1. YPd2Sb in Fm-3m, cubic, compare: mixture: PBEsol against the same mixture formation energy with respect to competing phases (PBEsol) 84 meV atom⁻¹
2. CaSn3 in Pm-3m, cubic, compare: mixture: PBEsol against the same mixture formation energy with respect to competing phases (PBEsol) -78 meV atom⁻¹
3. V3AsN in Cmcm, orthorhombic, compare: mixture: PBEsol against the same mixture formation energy with respect to competing phases (PBEsol) 18 meV atom⁻¹
4. BaNiSn3 in I4mm, tetragonal, compare: mixture: PBEsol against the same mixture formation energy with respect to competing phases (PBEsol) -39 meV atom⁻¹
5. Y8N7 in Fm-3m, compare: mixture: PBEsol against the same mixture formation energy with respect to competing phases (PBEsol) 2 meV atom⁻¹
6. ErOs3B2 in P6/mmm, hexagonal, compare: mixture: PBEsol against the same mixture formation energy with respect to competing phases (PBEsol) 19 meV atom⁻¹
7. NbPS in Immm, compare: mixture: PBEsol against the same mixture formation energy with respect to competing phases (PBEsol) 38 meV atom⁻¹
8. BaAl4 in I4/mmm, tetragonal, compare: mixture: PBEsol against the same mixture formation energy with respect to competing phases (PBEsol) -91 meV atom⁻¹
9. Dy6Ni16Si7 in Fm-3m, cubic, compare: mixture: PBEsol against the same mixture formation energy with respect to competing phases (PBEsol) 12 meV atom⁻¹
10. spinel MgRh2O4 in Fd-3m, cubic, compare: mixture: PBEsol against the same mixture formation energy with respect to competing phases (PBEsol) 19 meV atom⁻¹
11. Ba5Ta2O10 in C2, monoclinic, compare: mixture: PBEsol against the same mixture formation energy with respect to competing phases (PBEsol) 7 meV atom⁻¹
12. K4PbF6 in R-3c, rhombohedral, compare: mixture: PBEsol against the same mixture formation energy with respect to competing phases (PBEsol) 45 meV atom⁻¹